DFT results

Formula	Symmetry	System	Method	Remark	Result
gaseous TaO2F	-	name: fluorodioxotantalum	ωB97M-V//ωB97X-D3(BJ)	-	E(cation//cation) − E(cation//neutral) -0.31 eV; ΔE for anion relaxation from the neutral equilibrium structure -0.12 eV
gaseous PCl2(NEt2)⁺	-	doublet, cation of: dichloro(diethylamino)phosphine	ωB97X-D3(BJ)	the ion is at best metastable	P–Cl distance (center to ligand) 1.976 Å; interatomic distance d(P-N) 1.639 Å; angle Cl-P-Cl 108 degrees; Cl–P–N angle 108 degrees
N_O in a-Ga$_{2}$O$_{3}$	-	at an O site originally bonded to Ga at 1.81 Å, Ga at 1.87 Å, Ga at 1.92 Å	HSE06	a learned potential made the glass; not checked against measurements, and a related check on crystals missed; the RPA puts such levels lower in energy; one site in one model	transition level ε(1+/1−) measured down from the CBM 1.71 eV
Si$_{30}$B$_{8}$O$_{72}$ model of borosilicate glass with four B for every 15 Si	-	reaction B-O + NH3 → B-NH2 + H-O of one molecule with one B-O bond, at one 1.36 Å bond picked for a low transition state, with the attacked B bonded to 3 O, and the leaving O to 1 B and 1 Si at an angle of 141° to the bond, in the product	r2SCAN+rVV10	the glass is a bond-switching model	r(B_attacked–O_leaving) 2.92 Å; B–N_mol distance at the attacked B 1.41 Å; distance d(N–H) between the molecule's N and the H being transferred 1.93 Å; distance between the leaving O and the transferred H 0.97 Å
isolated neutral V–In atom pair	-	lowest electronic state found, positive if the In end is positive	scalar-relativistic r2SCAN	-	electric dipole moment μ(r = 1.2 Å) -0.72 D; electric dipole moment μ(r = 1.3 Å) -2.16 D; electric dipole moment μ(r = 1.4 Å) -2.43 D; electric dipole moment μ(r = 1.5 Å) -2.52 D; electric dipole moment μ(r = 1.6 Å) -2.37 D; electric dipole moment μ(r = 1.8 Å) -0.87 D
reaction Ir(C2H4)2(acac)* → Ir(C2H4)(acac)* + C2H4* on Ir(111)	-	acac: acetylacetonate	harmonic transition-state theory on rev-vdW-DF2	this method missed its lab check on barriers; it probably has a faster way to split; DFT didn't follow the whole path	200 °C forward rate constant, log10(k/s⁻¹) 8.7; 300 °C forward rate constant, log10(k/s⁻¹) 9.4; 400 °C forward rate constant, log10(k/s⁻¹) 9.9; lg(k$_{rev}$/s⁻¹) at 300 °C, site-normalised, unit coverages 1.6; log10 of the reactive sticking coefficient at 300 °C 0.0
antipolar orthorhombic (Pbca) HfO2	-	clamped to the polar phase's (001) plane at -2% biaxial strain, in its own lowest orientation	r2SCAN+rVV10	not checked against measurements	energy relative to the polar o-phase (Pca2_1) film -50.3 meV per formula unit
Σ = 9 (111)_1/($\bar{1}$$\bar{1}$5)_2 asymmetrical tilt boundary about [1$\bar{1}$0] in f.c.c. rhodium	-	-	PBEsol	the same calculation in r2SCAN missed its lab check	γ$_{GB}$ 1.372 J/m^2
gas-phase reaction Ti(CH3)Cl3 → Ti(CH3)Cl2 + Cl	-	-	ωB97M-V//PBE0-D3(BJ)	not checked against measurements	reaction enthalpy Δ$_{r}$H at T = 298 K 393.4 kJ/mol
C2 adsorbed on Si-terminated hexagonal MoSi2(10-11)	-	-	rev-vdW-DF2	-	total net Bader charge summed over the adsorbate atoms -2.31 e; work-function difference between the surface with and without the adsorbate, one adsorbate per 1.07 nm² -0.06 eV; highest harmonic vibrational frequency of the adsorbate 1415 cm^-1
Si(100)-(2×1), with one OH and one H on each dimer, and every OH on the same side of the row	-	MoO2Cl2 adsorbed on a full inhibitor layer of (dimethylamino)trimethylsilane (bound by SiMe3(NMe2) + H* → SiC3H9* + C2H7N; 3.4 per nm²), less one molecule per cell,, 1.18 nm² cell	HSE06-D3(BJ)//r2SCAN+rVV10	not checked against measurements	adsorption energy of the intact molecule, negative when bound -0.93 eV
Ru(cyclo[CCHCHCHCHCH])(chd) adsorbed on Ru(0001) precovered with 2.5 CN per nm²	-	1.59 nm² cell, chd: 1,3-cyclohexadiene	rev-vdW-DF2	-	total net Bader charge summed over the adsorbate atoms 0.28 e; change in surface work function after adsorption -1.38 eV; highest harmonic vibrational frequency of the adsorbate 3100 cm^-1
Nb	Im-3m	Ge on Nb's site next to a vacancy of Nb, in the lowest form on its migration path	PBEsol	this method missed its lab check	Ω$_{rel}$ -11.6 Å³
Al-doped, O-deficient tetragonal Hf$_{0.5}$Zr$_{0.5}$O$_{2}$ (P42/nmc) with Al on 6.25% of cation sites and compensating vacancies on 1.56% of O sites	-	stress-free, one quasi-random Hf15Zr15Al2O63 cell	r2SCAN+rVV10	-	Al effective coordination number 4.0; average first-shell bond length of Al 1.820 Å; Hf effective coordination number 6.2; average first-shell bond length of Hf 2.115 Å; Zr effective coordination number 6.6; average first-shell bond length of Zr 2.149 Å
m-ZrO$_{2}$	-	arsenic substituting for oxygen (As$_{\mathrm{O}}$), on the 4e site with 3 Zr + 1 O neighbours at a mean 2.21 Å, with the pure elements as reservoirs	r2SCAN with HSE06 band edges	not checked against measurements	midgap formation energy 7.69 eV; energetically most favorable charge state, Fermi level halfway between VBM and CBM 3 e
the gas-phase dissociative ionization e⁻ + InBr3(CO) → InBr2(CO) + Br⁺ + 2 e⁻	-	-	PBE0-D3(BJ)//ωB97X-D3(BJ)	not checked against measurements	0 K thermochemical limit for the reaction 14.98 eV
Cu(111) clean surface	-	reaction MoCl5 → MoCl4* + Cl* (dissociative adsorption), 0.88 nm² cell	transition-state theory on r2SCAN+rVV10	this method missed its lab check on barriers	log10(k/s⁻¹) from the adsorbed state at 100 °C 9.2; log10(k/s⁻¹) from the adsorbed state at 200 °C 9.9; log10(k/s⁻¹) from the adsorbed state at 300 °C 10.4; log10(k/s⁻¹) from the adsorbed state at 400 °C 10.7
gas-phase ion-pair formation e⁻ + tmeda → (CH3)2NCHCH2N(CH3)2⁺ + H⁻ + e⁻	-	parent molecule: tetramethylethylenediamine	r2SCAN-D4//ωB97X-D3(BJ)	not checked against measurements	0 K thermochemical limit for the reaction 8.13 eV
phosphorus-doped oxide (PSG) with 1 P per 8 Si (Si$_{32}$P$_{4}$O$_{74}$ cell)	-	reaction Si-O + H2O → Si-OH + H-O of one molecule with one Si-O bond, at one 1.62 Å bond picked as typical, with the attacked Si bonded to 4 O, and the leaving O to 2 Si at an angle of 148° to the bond, with the molecule beside it, before it reacts	r2SCAN+rVV10	the glass is a bond-switching model	QTAIM charge of the attacked Si center 3.28 e; Bader charge on the leaving O atom -1.64 e; atoms-in-molecules (AIM) net charge of the molecule's oxygen -1.26 e; atoms-in-molecules (AIM) net charge of the transferred hydrogen 0.63 e
gaseous Si(NHtBu)(OMe)3	-	-	PBE0-D3(BJ)	-	molecular dipole moment 1.01 D; highest occupied molecular orbital (HOMO) energy -6.86 eV; theoretical ΔE$_{HOMO}$-LUMO 6.61 eV; E$_{ZPE}$ 703.3 kJ/mol; S°(298 K) 554 J/(mol K); harmonic vibrational frequency of the most intense IR band 1147 cm^-1
Ta2Si	I4/mcm	jump of one host Ta atom into a neighboring Ta vacancy, 2.94 Å jump with fractional vector -0.17, 0.17, 0.5	PBEsol + a wind-force scattering model	the same calculation in r2SCAN missed its lab check; the calculated sign isn't robust; its sign is often wrong in transition metals	electromigration wind-force coefficient K, Z*$_{wind}$ × ρ, with j parallel to the jump vector (negative = force in the direction of electron flow) 21 micro-ohm cm
gaseous SiCl3(OPh)	-	name: trichloro(phenoxy)silane	ωB97X-D3(BJ)	-	zero point energy (ZPE) 2.789 eV
amorphous InGaZnO4 with 6.9 OH per nm²	-	reaction O-H* + BCl3 → O-BCl2* + HCl (first ligand exchange), 1.16 nm² cell	r2SCAN+rVV10	one patch of a glass that a learned potential made; other bonds change too; the saddle covers only part of the step	ZPE(TS) − ZPE(adsorbed reactants) 0.02 eV; ΔZPE‡ relative to the separated reactants 0.04 eV
wurtzite AlN with 8.33% Mg and 8.33% Zr on the cation sublattice	-	(0001) film at 0% biaxial strain, one quasi-random Al40Mg4Zr4N48 cell	r2SCAN+rVV10	-	unit-cell volume per cation site 21.83 Å³; axial ratio 1.576; u$_{avg}$ (wurtzite internal parameter) 0.3864; average in-plane stress (positive = tensile, negative = compressive) 0.0 GPa